Calculated properties

single Mo atom on unsupported pristine trigonal-prismatic (1H) monolayer WSe$_{2}$ at 4% equibiaxial tensile strain / HSE06+rVV10 on r2SCAN+rVV10 geometries (remark: not checked against measurements; may not be converged; assumes that the spin changes freely) / activation energy for penetration of the sheet from its lowest-energy site: 3.21 eV
one Ni atom on an ideal, vacancy-free GaSe ML membrane (freestanding) / rev-vdW-DF2 on r2SCAN+rVV10 geometries (remark: not checked against measurements) / activation energy for penetration of the sheet from its lowest-energy site: 1.33 eV
one Ca atom on free-standing monolayer 1H-MoS2 with one Mo vacancy / HSE06+rVV10 on r2SCAN+rVV10 geometries (remark: not checked against measurements; assumes that the spin changes freely; leaving the opening costs more) / activation energy for penetration of the sheet from its lowest-energy site: 1.76 eV
one zinc atom on an unsupported, defect-free monolayer of 1T-PtSe$_{2}$ / RPBE on r2SCAN+rVV10 geometries (remark: not checked against measurements) / activation energy for penetration of the sheet from its lowest-energy site: 2.28 eV
one nickel atom on an unsupported 1H-WSe$_{2}$ monolayer with two neighbouring columns of selenium removed / RPBE on r2SCAN+rVV10 geometries (remark: not checked against measurements; assumes that the spin changes freely; leaving the opening costs more) / activation energy for penetration of the sheet from its lowest-energy site: 1.17 eV
Fe atom adsorbed on free-standing graphene containing a divacancy with 4 O-for-C substitutions around its edge / RPBE on r2SCAN+rVV10 geometries (remark: not checked against measurements; a lower path may be missing; assumes that the spin changes freely; a lower state that displaces an atom of the sheet isn't counted) / activation energy for penetration of the sheet from its lowest-energy site: 1.04 eV
one Ni atom on free-standing monolayer 1T-TiS2 with two S vacancies, one in each face and as close as they can be / RPBE on r2SCAN+rVV10 geometries (remark: not checked against measurements; the empty opening is metastable) / activation energy for penetration of the sheet from its lowest-energy site: 1.49 eV
single Pd atom on free-standing monolayer 1H-WSe$_{2}$ with a V_WSe6 vacancy complex (one W and its six Se neighbours missing) / RPBE on r2SCAN+rVV10 geometries (remark: not checked against measurements; the empty opening is metastable; leaving the opening costs more) / activation energy for penetration of the sheet from its lowest-energy site: 0.12 eV
one Au atom on an ideal, vacancy-free InSe ML membrane (freestanding) / HSE06+rVV10 on r2SCAN+rVV10 geometries (remark: not checked against measurements; may not be converged) / activation energy for penetration of the sheet from its lowest-energy site: 1.45 eV
one Sr atom on suspended single-layer 1T-SnS$_{2}$ with a closest-spaced pair of V_S, one per face / RPBE on r2SCAN+rVV10 geometries (remark: not checked against measurements; may not be converged) / activation energy for penetration of the sheet from its lowest-energy site: 2.13 eV
single Co atom on suspended single-layer 1T-SnS$_{2}$ with one V_S in the top face / HSE06+rVV10 on r2SCAN+rVV10 geometries (remark: not checked against measurements) / activation energy for penetration of the sheet from its lowest-energy site: 1.90 eV
single Y atom on suspended single-layer 1T-PtS$_{2}$ with one V_S in the top face / RPBE on r2SCAN+rVV10 geometries (remark: not checked against measurements) / activation energy for penetration of the sheet from its lowest-energy site: 2.02 eV
lone Nb atom on a substrate-free pristine 1H-MoSe$_{2}$ single layer / rev-vdW-DF2 on r2SCAN+rVV10 geometries (remark: not checked against measurements; assumes that the spin changes freely; a lower state that displaces an atom of the sheet isn't counted) / activation energy for penetration of the sheet from its lowest-energy site: 1.68 eV
one tantalum atom on an unsupported 1H-MoS$_{2}$ monolayer with two neighbouring columns of sulfur removed / rev-vdW-DF2 on r2SCAN+rVV10 geometries (remark: not checked against measurements; leaving the opening costs more; a lower state that displaces an atom of the sheet isn't counted) / activation energy for penetration of the sheet from its lowest-energy site: 1.84 eV
one Hf atom on suspended single-layer 1T-PtS$_{2}$ with a closest-spaced pair of V_S, one per face / RPBE on r2SCAN+rVV10 geometries (remark: not checked against measurements; may not be converged; the empty opening is metastable; leaving the opening costs more; a lower state that displaces an atom of the sheet isn't counted; a site away from the opening is lower) / activation energy for penetration of the sheet from its lowest-energy site: 0.69 eV
one Y atom on an ideal, vacancy-free GaS ML membrane (freestanding) / RPBE on r2SCAN+rVV10 geometries (remark: not checked against measurements; assumes that the spin changes freely; a lower state that displaces an atom of the sheet isn't counted) / activation energy for penetration of the sheet from its lowest-energy site: 1.58 eV
single Sn atom on free-standing monolayer 1H-WSe$_{2}$ with a single W vacancy / HSE06+rVV10 on r2SCAN+rVV10 geometries (remark: not checked against measurements; assumes that the spin changes freely; leaving the opening costs more) / activation energy for penetration of the sheet from its lowest-energy site: 2.39 eV
Mo/1H-NbS$_{2}$ monolayer with one upper-face S monovacancy (one Mo atom, no substrate) / RPBE on rev-vdW-DF2 geometries (remark: not checked against measurements) / activation energy for penetration of the sheet from its lowest-energy site: 1.80 eV
lone Mo atom on a substrate-free pristine 1H-MoSe$_{2}$ single layer / HSE06+rVV10 on r2SCAN+rVV10 geometries (remark: not checked against measurements; assumes that the spin changes freely; a lower state that displaces an atom of the sheet isn't counted) / activation energy for penetration of the sheet from its lowest-energy site: 1.95 eV
single Pt atom on suspended single-layer 1T-SnS$_{2}$ with one V_S in the top face / rev-vdW-DF2 on r2SCAN+rVV10 geometries (remark: not checked against measurements) / activation energy for penetration of the sheet from its lowest-energy site: 2.22 eV
single Ru atom on suspended single-layer 1T-SnS$_{2}$ with one V_S in the top face / HSE06+rVV10 on r2SCAN+rVV10 geometries (remark: not checked against measurements) / activation energy for penetration of the sheet from its lowest-energy site: 2.96 eV
one Al atom on free-standing pristine monolayer 1T-PtS2 / rev-vdW-DF2 on r2SCAN+rVV10 geometries (remark: not checked against measurements) / activation energy for penetration of the sheet from its lowest-energy site: 2.50 eV
lone Hf atom on a substrate-free pristine 1H-WSe$_{2}$ single layer / HSE06+rVV10 on r2SCAN+rVV10 geometries (remark: not checked against measurements; the highest hop lies on one face, not in the crossing; assumes that the spin changes freely; a lower state that displaces an atom of the sheet isn't counted) / activation energy for penetration of the sheet from its lowest-energy site: 1.87 eV
one Cu atom on an ideal, vacancy-free GaSe ML membrane (freestanding) / r2SCAN+rVV10 (remark: not checked against measurements) / activation energy for penetration of the sheet from its lowest-energy site: 1.01 eV
lone Pt atom on a substrate-free pristine 1H-MoTe$_{2}$ single layer / rev-vdW-DF2 on r2SCAN+rVV10 geometries (remark: not checked against measurements) / activation energy for penetration of the sheet from its lowest-energy site: 1.25 eV
one Mo atom on free-standing pristine monolayer 1H-MoS2, at 2% biaxial tension / rev-vdW-DF2 on r2SCAN+rVV10 geometries (remark: not checked against measurements; assumes that the spin changes freely) / activation energy for penetration of the sheet from its lowest-energy site: 2.23 eV
lone cobalt atom on a free-standing one-layer GaSe membrane with one missing Se atom in the top face / HSE06+rVV10 on r2SCAN+rVV10 geometries (remark: not checked against measurements; leaving the opening costs more) / activation energy for penetration of the sheet from its lowest-energy site: 2.55 eV
single Ru atom on free-standing monolayer 1H-MoS$_{2}$ with a single Mo vacancy / RPBE on r2SCAN+rVV10 geometries (remark: not checked against measurements; leaving the opening costs more) / activation energy for penetration of the sheet from its lowest-energy site: 4.97 eV
single Nb atom on suspended single-layer 1T-PtS$_{2}$ with one V_S in the top face / r2SCAN+rVV10 (remark: not checked against measurements; assumes that the spin changes freely; a lower state that displaces an atom of the sheet isn't counted) / activation energy for penetration of the sheet from its lowest-energy site: 1.76 eV
one Rh atom on an ideal, vacancy-free InSe ML membrane (freestanding) / RPBE on r2SCAN+rVV10 geometries (remark: not checked against measurements) / activation energy for penetration of the sheet from its lowest-energy site: 1.75 eV
one V atom on free-standing pristine monolayer 1H-MoSe2 / r2SCAN+rVV10 (remark: not checked against measurements; the top is a crossing of two electronic states; assumes that the spin changes freely) / activation energy for penetration of the sheet from its lowest-energy site: 1.50 eV
lone Re atom on a substrate-free pristine 1H-MoTe$_{2}$ single layer / HSE06+rVV10 on r2SCAN+rVV10 geometries (remark: not checked against measurements) / activation energy for penetration of the sheet from its lowest-energy site: 4.21 eV